With r²SCAN, we obtain for an O atom (neighbours Ga at 1.85 Å (which has 4 O), In at 2.10 Å (5 O), In at 2.30 Å (5 O); 2.93 Å from the defect) at an O vacancy holding one H (charge -1; as H on metal; the missing O was bonded to 2 In and 2 Ga; nearest metals In at 1.9 Å, Ga at 2.1 Å, In at 2.2 Å, Ga at 2.3 Å and Ga at 3.4 Å) in amorphous ternary oxide containing indium and gallium in a mole ratio of 2 to 1 (remark: such values missed their lab check; a learned potential made the glass; it may ionize in a larger cell; metals trap two of the electrons, and in HSE06 such forms are almost never as stable as charge +1; includes a lasting rearrangement of the glass) a ¹⁷O quadrupolar coupling constant C_Q of 4.93 MHz and a ηQ of 0.38.